Simulation summary

Formula; Symmetry; Theory; Result; experiment
tetragonal Hf2Sb; I4/mmm; DFT (r2SCAN); "density 12.10 g/cm^3; formation energy with respect to competing phases 24 meV per atom; cohesive energy 5.59 eV per atom; density of states at the Fermi level 0.59 per eV per atom"; -
Sr6Ti2V3O16; I4/mmm; SCAN; "density 5.31 g/cm^3; density of states at the Fermi level 0.13 per eV per atom"; -
Rb2MgSiTe2Se2; Fmm2; r2SCAN+rVV10; "density 4.21 g/cm^3; formation energy with respect to competing phases 22 meV per atom; cohesive energy 3.38 eV per atom"; -
orthorhombic Re2N3; Cmcm; DFT (r2SCAN); "density 12.85 g/cm^3; cohesive energy 5.67 eV per atom; density of states at the Fermi level 0.414 per eV per atom"; -
orthorhombic BiTi11Ge11TaO48; Amm2; hybrid DFT (HSE06); "density 5.66 g/cm^3; formation energy with respect to competing phases 64 meV per atom"; -
orthorhombic Ba2ZrSe2S2; Pbam; DFT (r2SCAN); "density 4.65 g/cm^3; formation energy with respect to competing phases 156 meV per atom; cohesive energy 5.00 eV per atom"; -
CsNbTeO6; Imma; DFT (PBEsol); "density 5.40 g/cm^3; formation energy with respect to competing phases -56 meV per atom"; -
hexagonal Sc5Bi3; P63/mcm; r2SCAN+rVV10; "density 7.36 g/cm^3; formation energy with respect to competing phases 19 meV per atom; cohesive energy 4.30 eV per atom; density of states at the Fermi level 0.61 per eV per atom"; -
Na4BeGaGe4O12(OH); P1; DFT (r2SCAN); "density 3.29 g/cm^3; formation energy with respect to competing phases 25 meV per atom; cohesive energy 4.69 eV per atom"; -
orthorhombic CsDyZnSe3; Cmcm; r2SCAN+rVV10; "density 5.61 g/cm^3; formation energy with respect to competing phases -27 meV per atom"; density = 5.59 g/cm³ (orthorhombic, 153 K, X-ray density from lattice parameters)
orthorhombic Ni5Zn4Ge2; Immm; DFT (r2SCAN); "density 8.46 g/cm^3; formation energy with respect to competing phases 31 meV per atom; cohesive energy 3.57 eV per atom; density of states at the Fermi level 0.45 per eV per atom"; -
trigonal CuMg31V15WO72; P3; DFT (r2SCAN); "density 4.05 g/cm^3; formation energy with respect to competing phases 68 meV per atom; cohesive energy 5.58 eV per atom"; -